Simulation summary

decomposition of adsorbed CCHCO to adsorbed CHC and adsorbed CO on the Ir(111) surface by r2SCAN+rVV10//rev-vdW-DF2 (remark: the same calculation in rev-vdW-DF2 missed its lab check) → activation barrier from the adsorbed reactant 0.68 eV
the reaction Ta(HCl)NCl2* → TaNCl2* + HCl* on N-terminated ε-TaN(10-11) by harmonic transition-state theory on RPBE//rev-vdW-DF2 (remark: freeing the products takes more than this barrier; no saddle was found on the path; a reactant or product has no intact minimum) → log10 of the forward rate constant in s⁻¹ (200 °C) 12.8, log10 of the forward rate constant in s⁻¹ (300 °C) 12.9, log10 of the forward rate constant in s⁻¹ (400 °C) 13.0
clean Ru(0001), reaction Hf(NMe2)4 → Hf(NMe2)4* (between the inhibitors; Hf(NMe2)4 = tetrakis(dimethylamido)hafnium) at a full inhibitor layer of 1,2,4-triazole (bound by triazole → C2H3N3*; 3.8 per nm²), less one molecule per cell,, 1.57 nm² supercell, gas pressure 10 Pa by transition-state theory on r2SCAN+rVV10 (remark: not checked against measurements; from a constrained structure, not a true saddle; the inhibitors move aside, over an unknown barrier; the product can fall back, so it assumes a further step that takes 1 s; the top may be a constrained point on the way into the layer; with estimated vibrations) → log10 of the net rate per site in s⁻¹, ignoring competing reactions (150 °C) 4.1, log10 of the net rate per site in s⁻¹, ignoring competing reactions (250 °C) 1.0, log10 of the net rate per site in s⁻¹, ignoring competing reactions (350 °C) -2.3
amorphous Si3N4 with 4.3 NH2 and 4.3 NH per nm², reaction N-H* + HfCp(NMe2)3 → N-Hf(C5H5)(NMe2)2* + HNMe2 (HfCp(NMe2)3 = (cyclopentadienyl)tris(dimethylamido)hafnium) at a full inhibitor layer of butyltrihydroxysilane (bound by Si(nBu)(OH)3 + NH2* → SiC4H11O3* + NH3; 3.4 per nm²), 1.16 nm² cell by rev-vdW-DF2//r2SCAN+rVV10 (remark: not checked against measurements; from a constrained structure, not a true saddle; its edge-sharing tetrahedra may be unusually reactive; one patch of a glass that a learned potential made; the slab has a lower form) → transition-state energy (relative to the separated reactants) 6.57 eV, activation barrier (from the adsorbed state) 7.19 eV, shift of the transition-state energy by the inhibitor (inhibited less uninhibited surface, each at its best site) 6.87 eV
vacancy-compensated Sr-doped Pca2₁ Hf<sub>0.5</sub>Zr<sub>0.5</sub>O<sub>2</sub>, Sr on 3.12% of cation sites and vacancies on 1.56% of O sites, σ = 0, Zr<sub>16</sub>Hf<sub>15</sub>SrO<sub>63</sub> SQS (one configuration), homogeneous P reversal through P4_2/nmc by PBEsol (remark: not checked against measurements) → switching barrier 52.2 meV per formula unit, energy of the reversed state relative to the start, with the dopants left in place 26.0 meV per formula unit, spontaneous polarization (half the charge switched along c) 49.2 μC/cm²
amorphous gallium-zinc oxide (1:2 Ga:Zn), Zn atom (bonded to 4 O at 1.89 to 2.05 Å) (the higher in coupling of 2 such), pristine structure from quench run 1 by r2SCAN with semicore states (remark: such values missed their lab check; a learned potential made the glass; the sign means little, as η is near 1) → quadrupole coupling C_Q of ⁶⁷Zn 28.3 MHz
2H-AlN, O–H complex (O<sub>N</sub>–H<sub>i</sub>), charge +1, spin 1/2, about Cs symmetry, nucleus: Al with 3 N at 1.87 to 1.89 Å, 1 H at 1.96 Å and 1 O at 1.98 Å, 1.96 Å from the atom with the most spin, mean of 2 alike by r2SCAN on HSE06 geometries (remark: this charge is never the stable one) → quadrupole coupling eQVzz/h of ²⁷Al 13.1 MHz, net spin on the atom (in its Voronoi cell) 0.004 electrons
F_i in a-In-Ga-Zn-O (In:Ga:Zn = 5:1:6), E<sub>F</sub> at the CBM, referenced to ½F<sub>2</sub> by HSE06 (relaxed in HSE06) (remark: a learned potential made the glass; not checked against measurements) → standard deviation over sites of the formation energy (charge -1) 0.27 eV
reaction MoO2Cl2(g) + 5 SiH2I2(g) → MoSi2(s) + SiCl2(g) + 2 SiO(g) + 5 H2(g) + 10 I(g) by optB88-vdW//rev-vdW-DF2 (remark: this method missed its lab check, putting depositions too far uphill) → electronic reaction energy 19.28 eV, reaction free energy with each gas at 1 bar (200 °C) 13.00 eV, reaction free energy with each gas at 1 bar (300 °C) 11.73 eV, reaction free energy with each gas at 1 bar (400 °C) 10.46 eV
Al incorporated in place of Hf in a stack of (010)-oriented monoclinic HfO<sub>2</sub> between (110)-oriented molybdenum electrodes with 5.6 additional O per nm², monoclinic HfO<sub>2</sub> region, 8.0 Å away from the last atomic plane of the electrode at interface 1, bonded to 7×O, 9.4×10¹³ cm⁻² by LAK (remark: one site in one model; not checked against measurements) → formation energy at the electrode's Fermi level (against fcc Al and hcp Hf) 2.28 eV
amorphous SiO2 with 4.1 OH per nm², full inhibitor layer of aniline (bound by aniline + OH* → C6H6N* + H2O), 1.45 nm² cell, 3.4 molecules per nm² by r2SCAN+rVV10 (remark: one patch of a glass that a learned potential made; the full layer is unfavourable at 200 °C and 100 Pa; the slab has a lower form; this layer may not form) → mean length of the N-Si bonds to the surface 1.70 Å, mean Bader charge of a molecule's largest adsorbed fragment -0.78 e, change in the cell's dipole moment from the uninhibited surface (positive if its positive end points outward) 0.44 e Å
amorphous SiOₓ with x = 1.75 (modelled as Si40O70), reaction Si-O + HF → Si-F + H-O of one molecule with one Si-O bond, at one 1.63 Å bond picked as typical, with the attacked Si bonded to 3 O and 1 Si, and the leaving O to 2 Si at an angle of 147° to the bond, before the molecule comes by r2SCAN+rVV10 (remark: the glass is a bond-switching model) → Bader charge of the attacked Si 2.40 e, Bader charge of the leaving O -1.64 e